{"compound": "gas-phase dissociation InCl2(NHtBu) → InCl2 + NHtBu", "method": "B2GP-PLYP-D3(BJ)//ωB97X-D3(BJ)", "remark": "not checked against measurements", "bond dissociation energy at 0 K [eV]": 2.77}
{"compound": "Y-doped wurtzite AlN with Y on 16.7% of cation sites, confined to alternate (0001) planes", "system": "Al40Y8N48 cell at its equilibrium lattice parameters", "method": "HSE06", "longitudinal bulk acoustic wave velocity along the c axis, open circuit [km/s]": 9.38}
{"compound": "beta-silicon nitride", "system": "As replacing Si, charge -1, atom: N with 2 Si at 1.72 Å and 1 As at 1.90 Å, 1.8 Å from the defect", "method": "HSE06 ΔSCF on r²SCAN geometries", "remark": "such values missed their lab check", "N 1s core-level shift relative to the same site in the perfect crystal [eV]": -0.80, "ΔEB(N 1s) relative to the perfect-crystal N site average [eV]": -0.69}
{"compound": "gas-phase dissociative electron attachment e⁻ + TaMeCl → TaMe⁻ + Cl", "method": "r²SCAN-D4//ωB97X-D3(BJ)", "remark": "not checked against measurements; a ground state's spin is unsure", "reaction threshold energy from thermochemistry at 0 K [eV]": 4.39}
{"compound": "o-Hf0.5Zr0.5O2(100) on a-SiO2", "system": "Hf atom (bonded to 7 O at 1.93 to 2.26 Å; 2.7 Å from the defect's centre; 1.3 Å into the orthorhombic Hf0.5Zr0.5O2 from the interface) at interstitial H (charge +1; 4.0 Å into the orthorhombic Hf0.5Zr0.5O2 from the interface) in a stack", "method": "PBEsol ΔSCF on HSE06 geometries", "remark": "atoms' shifts narrowly missed their lab check; one small model of the interface; the alloy is an ordered stand-in; the frozen core made Hf's shifts 21% too large in test molecules", "core-level Hf 4f binding-energy shift (relative to the mean line inside the orthorhombic Hf0.5Zr0.5O2 without the defect) [eV]": 0.18, "initial-state part of the Hf 4f shift (relative to the mean line inside the orthorhombic Hf0.5Zr0.5O2 without the defect) [eV]": 0.07, "Hf 4f ΔBE, final-state part (ref. mean line inside defect-free o-Hf0.5Zr0.5O2) [eV]": 0.11}
{"compound": "an isolated pair of neutral K and Nb atoms", "system": "lowest electronic state found, spin-unrestricted", "method": "scalar-relativistic CCSD(T)", "remark": "unlike r2SCAN's", "net number of unpaired electrons at 0.35 Å": 2, "net number of unpaired electrons at 0.6 Å": 0.00, "net number of unpaired electrons at 0.8 Å": 0.00}
{"compound": "clean Mo(110)", "system": "reaction MoCp2H2 → MoH(C5H5)2* + H* (MoCp2H2 = bis(cyclopentadienyl)dihydridomolybdenum) at a full inhibitor layer of butanethiol (bound by BuSH → C4H9S* + ½ H2; 5.9 per nm²), less one molecule per cell,, slab cell with a surface area of 1.54 nm²", "method": "optB88-vdW//r²SCAN+rVV10", "remark": "not checked against measurements; the inhibitors move aside, over an unknown barrier", "ΔE, separated reactants → adsorbed products [eV]": 0.18}
{"compound": "a parallel bilayer of WS2 on MoS2 in AbA BcB stacking", "system": "sites lettered from the bottom, anions in capitals, strained to a common lattice", "method": "optB86b-vdW", "remark": "not checked against measurements", "electrostatic potential difference (vacuum above minus vacuum below) [mV]": -22.9, "rigid-layer shear mode frequency [cm^-1]": 19.5, "interlayer breathing frequency ωLB in the rigid-layer model [cm^-1]": 32.9}
{"compound": "gaseous MoO(OMe)2⁺", "system": "doublet, cation of: dimethoxooxomolybdenum", "method": "ωB97X-D3(BJ)", "zero-point vibrational energy [eV]": 2.382}
{"compound": "zinc-blende SiGe", "space_group": "F-43m", "system": "interstitial B, an ordered alloy, charge 0, spin 1/2, about Cs symmetry, nucleus: Si with 4 Ge at 2.40 to 2.46 Å, 5.85 Å from the atom with the most spin", "method": "HSE06", "remark": "this charge is never the stable one; the isotropic part lacks core polarization", "smallest-magnitude principal value of the ²⁹Si hyperfine tensor [MHz]": -53.1, "intermediate-magnitude principal value of the ²⁹Si hyperfine tensor [MHz]": -53.2, "²⁹Si principal hyperfine coupling constant of largest magnitude [MHz]": -65.2}
{"compound": "Ir_4 cluster on the clean RuAl(110) surface", "system": "no reaction with the surface", "method": "PBEsol", "remark": "the same calculation in r2SCAN+rVV10 missed its lab check; a larger cell may hold a lower, longer shape", "energy of the heaped or upright form less the flat-lying form [eV]": 1.36}
{"compound": "a-SiO2 functionalized with OH at 4.1 groups/nm²", "system": "N atom (in a molecule with no bond to the surface; bonded to 2 C and Si) of intact adsorbed SiH2(NEt2)2, adsorbed at an areal density of 0.69/nm²", "method": "r²SCAN ΔSCF on r²SCAN+rVV10 geometries", "remark": "not checked against measurements; one small patch, and a learned potential made the glass; the surface is metastable, as it has a lower form", "core-level N 1s binding-energy shift (relative to N bonded to 2 C and Si in gaseous SiH2(NEt2)2) [eV]": -0.02, "initial-state part of the N 1s shift (relative to N bonded to 2 C and Si in gaseous SiH2(NEt2)2) [eV]": 0.70, "final-state (screening) part of the N 1s shift (relative to N bonded to 2 C and Si in gaseous SiH2(NEt2)2) [eV]": -0.72}
{"compound": "gas-phase reaction HfCp2Cl2 + SiH(NH2)3 → HfHCp2Cl + SiCl(NH2)3", "system": "second reactant: a molecular model of a hydride on nitride; surface modeled: silicon nitride", "method": "PBE0-D3(BJ)//ωB97X-D3(BJ)", "remark": "not checked against measurements", "activation enthalpy at 298 K relative to the separated reactants on the singlet surface [kJ mol⁻¹]": 73.2}
{"compound": "amorphous multicomponent oxide with In, Ga and Zn cations in a mole ratio of 1:1:4", "system": "O atom (neighbours Ga at 1.90 Å (which has 5 O), In at 2.10 Å (6 O), Zn at 2.11 Å (4 O), Zn at 2.20 Å (4 O); 2.79 Å from the defect) at an O vacancy (charge 0; the missing O was bonded to 1 Ga and 3 Zn; nearest metals Zn at 1.5 Å, Ga at 1.6 Å, Zn at 2.2 Å, Zn at 2.6 Å and Zn at 2.8 Å), broadened by 1 eV, energy scale aligned to the experimental peak of ZnO", "method": "r²SCAN with half a core hole", "remark": "such values missed their lab check; a learned potential made the glass; includes a lasting rearrangement of the glass", "O K-edge absorption onset at a cross section of 0.25 Mb [eV]": 531.88, "normalized first moment of the O K-edge XAS spectrum over 528–548 eV [eV]": 538.92, "1st peak energy in O K-XANES (of 3 peaks) [eV]": 534.0, "energy of the 2nd of 3 maxima in the oxygen K-edge X-ray absorption spectrum [eV]": 540.5, "energy position of peak 3 of 3 in the O K-edge absorption spectrum [eV]": 545.3}
{"compound": "2H-tungsten diselenide", "system": "Ce replacing W, μi = μi(pure element) for every species", "method": "HSE06", "remark": "a hybrid suits this metal reservoir poorly; not checked against measurements", "defect formation energy with EF halfway between the VBM and CBM [eV]": -0.78, "favored charge state for the Fermi level at the gap center [e]": -2, "formation energy (charge 0, Fermi level at VBM) [eV]": -0.20, "formation energy (charge -1, Fermi level at VBM) [eV]": 0.00, "formation energy (charge -2, Fermi level at VBM) [eV]": 0.73}
{"compound": "amorphous In-Ga-O with In:Ga = 2:1", "system": "Ga atom (bonded to 5 O at 1.87 to 1.96 Å), defect-free quenched configuration #1", "method": "HSE06 on r²SCAN geometries", "remark": "such values missed their lab check; a learned potential made the glass", "C_Q (e²qQ/h) of ⁷¹Ga [MHz]": 12.4}